DFT results

formula  case  theory  remark  result
Si substituting for Ti at the (011) twin boundary in C54 TiSi2  3.53 solute atoms per nm², with a the shortest axis and c the longest  LAK + Landauer transport  the same calculation in r2SCAN missed its lab check on pure metals' clean boundaries; may not be converged  segregation-induced change in GB specific resistance 0.805 fΩ m²; specific resistance 1.62 fΩ m²; average reflection probability R 49.9 %; G/A (Landauer) 0.3082 ×10¹⁵ S/m²
MFM capacitor at V = 0 (film: Pca21 Hf₀.₅Zr₀.₅O₂ (111), both electrodes: Ru (0001))  6 cation planes thick, ordered alloy, hcp Ru strained to fit the film, abrupt single-domain model, polarization counted from cubic fluorite, polarized from bottom to top, with one O vacancy just above cation plane 1 from the bottom (by its place in the cubic fluorite), on a site that is fourfold in the bulk, one per 45 Å², neutral cell, planes counted from the interface that the polarization points away from  r2SCAN+rVV10  not checked against measurements  Bader charge averaged over the cations in cation plane 1 2.49 e; Bader charge averaged over the cations in cation plane 2 2.66 e; Bader charge averaged over the cations in cation plane 3 2.67 e; Bader charge averaged over the cations in cation plane 4 2.67 e; Bader charge averaged over the cations in cation plane 5 2.67 e; Bader charge averaged over the cations in cation plane 6 2.51 e